Computed values

compound  space group  case  theory  Mössbauer quadrupole splitting of gold [mm/s]
Ba4Au  Pm-3m  197Au Mössbauer spectrum  r2SCAN  0.00
CaAgAuSn  F-43m  197Au Mössbauer effect  r2SCAN  0.00
ScMgPdAu  F-43m  197Au Mössbauer effect  r2SCAN  0.00
Pd12AuB4  Im-3  197Au Mössbauer spectrum  r2SCAN  0.00
MgTiPdAu  F-43m  197Au Mössbauer effect  r2SCAN  0.00
Pd7Au  Fm-3m  197Au Mössbauer effect  r2SCAN  0.00
Sc2NiAu  Fm-3m  197Au Mössbauer effect  r2SCAN  0.00
Heusler TbAu2In  -  197Au Mössbauer effect  r2SCAN  0.00
Y6Mg23Au  Fm-3m  197Au Mössbauer effect  r2SCAN  0.00
YNi4Au  F-43m  197Au Mössbauer effect  r2SCAN  0.00
Ta6PdAu  Pm-3  197Au Mössbauer effect  r2SCAN  0.00
ScAuGe  F-43m  197Au Mössbauer effect  r2SCAN  0.00
YAu2Sn  Fm-3m  197Au Mössbauer spectrum  r2SCAN  0.00
SrAg4Au  F-43m  197Au Mössbauer effect  r2SCAN  0.00
ScAuZn2  F-43m  197Au Mössbauer effect  r2SCAN  0.00
MnNi4Au  F-43m  197Au Mössbauer effect  r2SCAN  0.00
Ni4AuSe8  F-43m  197Au Mössbauer effect  r2SCAN  0.00
Au2AgSn  Fm-3m  197Au Mössbauer effect  r2SCAN  0.00
YMgPtAu  F-43m  197Au Mössbauer effect  r2SCAN  0.00
TiAuGa  F-43m  197Au Mössbauer effect  r2SCAN  0.00
Pd2AuSb  Fm-3m  197Au Mössbauer spectrum  r2SCAN  0.00
Zr3AuN  Pm-3m  197Au Mössbauer effect  r2SCAN  0.00
PrAu2In  Fm-3m  197Au Mössbauer effect  r2SCAN  0.00
LaNi4Au  F-43m  197Au Mössbauer effect  r2SCAN  0.00
CeAu2Cd  Fm-3m  197Au Mössbauer effect  r2SCAN  0.00
Cu3Au-type Ag3Au  -  197Au Mössbauer effect  r2SCAN  0.00
CuAu  Pm-3m  197Au Mössbauer effect  r2SCAN  0.00
Ca2AuSb  Fm-3m  197Au Mössbauer effect  r²SCAN+rVV10  0.00
Pt2AuBi4  Fd-3m  197Au Mössbauer effect  r²SCAN+rVV10  0.00
CaLaPtAu  F-43m  197Au Mössbauer effect  r2SCAN  0.00